With DD-PBE0, we obtain for oxygen interstitial (O_i) in a-In-Ga-Zn-O with In:Ga:Zn = 10:1:1 (site relaxing to a peroxide at q = 0, d(O–In) = 2.13, 2.20 Å on the first O and 2.14, 2.29, 2.47 Å on the second) (remark: a learned potential made the glass; not checked against measurements, and a related check on crystals missed; one site in one model) a charge-state transition level (0/2-) under the CBM of 1.06 eV and a charge-state transition level (0/2-) referenced to the VBM of 1.74 eV.
With binary-encounter-Bethe (BEB) theory on Hartree-Fock orbitals with an ωB97M-V threshold, we obtain for gaseous SnCp(OH) (name: (cyclopentadienyl)(hydroxo)tin) (remark: not checked against measurements) an ionization rate constant Kiz for Maxwellian electrons at Te = 2 eV of 9.1e-16 m³/s, an ionization rate constant Kiz for Maxwellian electrons at Te = 3 eV of 5.6e-15 m³/s, an ionization rate constant Kiz for Maxwellian electrons at Te = 5 eV of 2.9e-14 m³/s and an ionization rate constant Kiz for Maxwellian electrons at Te = 10 eV of 1.3e-13 m³/s.
With B2GP-PLYP-D3(BJ)//ωB97X-D3(BJ), we obtain for gaseous ZnO (name: zinc monoxide) (remark: not checked against measurements; spin-contaminated; not a one-electron transition, so may not be a spectrum's first strong band; the neutral has a lower form) a vertical ionization energy of 8.98 eV.
With PBE0-D3(BJ)/SMD//B3LYP-D4, we obtain for In–O scission by 2 HF(aq) in the In(OH)2(H2O)-OIn(OH)2(H2O) cluster representing In2O3 (route starting with metal binding of the new group, in 1 M pre-associated etchant with 3 extra explicit solvent waters) (remark: this method missed its lab check; the metal has fewer neighbors than in many solids, so may react far more easily than its film; the metal may hold too few waters; ωB97M-V's barriers on metals are below measured ones; forms with a further bridge, which can be much lower, were left out) a Gibbs free energy barrier at 25 °C (largest rise from the reactants or any preceding minimum) of 33.4 kJ/mol and a per-bond log10 TST rate (rate in s⁻¹) for 1 M preassociated etchant at T = 25 °C of 6.9.
Calculations on the wet-etch step in which aqueous HF2⁻ cleaves SiCl3-Cl at the Si-Cl bond (3 additional explicit H₂O, etchant at 1 mol L⁻¹, associative reaction path) with LC-ωPBE-D3(BJ)/SMD//B3LYP-D4 (remark: this method missed its lab check) yield a Gibbs free energy barrier at 25 °C (largest rise from the reactants or any preceding minimum) of 50.6 kJ/mol and a log10 of the per-bond transition state theory rate in s⁻¹ at 25 °C in 1 M etchant of 3.9.
With LDA, we obtain for Mg-Si co-doped wurtzite AlN with 16.7% Mg and 16.7% Si on the cation sites ((0001) film, +2% biaxial strain, one Al32Mg8Si8N48 SQS) (remark: not checked against measurements) an a-axis length of 3.162 angstrom and a lattice constant c of 4.885 angstrom.
With LAK on r²SCAN geometries, we obtain for an O atom (bonded to 1 In and 2 Ga; 3.89 Å from the defect) at an O vacancy holding one H (charge -1; as H on metal; the missing O was bonded to 1 In, 1 Ga and 1 Zn; nearest metals Zn at 1.8 Å, In at 2.3 Å, Ga at 2.8 Å, Zn at 3.2 Å and Ga at 3.5 Å) in amorphous In-Ga-Zn oxide (In:Ga:Zn = 1:3:2) (remark: such values missed their lab check; a learned potential made the glass; metals trap two of the electrons, and in HSE06 such forms are almost never as stable as charge +1; includes a lasting rearrangement of the glass) a C_Q (e²qQ/h) of ¹⁷O of 5.31 MHz.
With transition-state theory on HSE06-D3(BJ)//r²SCAN+rVV10, we obtain for the reaction O-H* + Ru(EtCp)2 → O-Ru(EtCp)* + EtCpH (Ru(EtCp)2 = bis(ethylcyclopentadienyl)ruthenium) at a full inhibitor layer of acetylacetone (enol) (bound by Hacac + OH* → C5H7O2* + H2O; 3.6 per nm²), less one molecule per cell, on a-Al2O3 (7.2 OH/nm²) (1.11 nm² slab cell, gas phase at 10 Pa) (remark: not checked against measurements; an unconfirmed saddle; one patch of a glass that a learned potential made; the slab has a lower form; with estimated vibrations) an Arrhenius Ea of the reaction from the adsorbed state at 250 °C of 3.12 eV, a decadic logarithm of the rate coefficient in s⁻¹ for reaction out of the adsorbed state at 250 °C of -18.2, a base-10 logarithm of the reverse rate coefficient in s⁻¹ at 250 °C of 11.0 and a lg of the reactive collision probability at the surface at 250 °C of -30.2.